Calculated properties

Crystal, Symmetry, Functional, Remark, Result
H2ZnSO5, P-1, PBEsol, -, hole effective mass (harmonic mean over directions) 1.948 m_0
orthorhombic TiZr2NbSi4, "Pmmm, orthorhombic", r2SCAN, doubtful: it includes the strain energy of another functional's geometry, E_form -0.47 eV atom⁻¹